{"formula": "A15 Nb₃Au", "case": "Sb replacing Nb, dopant: Sb, 2.08%", "xc": "r2SCAN meta-GGA", "N(E) within ~0.4 eV of E_F [states/eV per atom]": 1.052}
{"formula": "La₃YGa₄", "sg": "P4/mmm, tetragonal", "case": "neutral vacancy on the Y sublattice, 32-atom host supercell", "xc": "DFT-LDA", "N(E) within ~0.4 eV of E_F [states/eV per atom]": 0.717}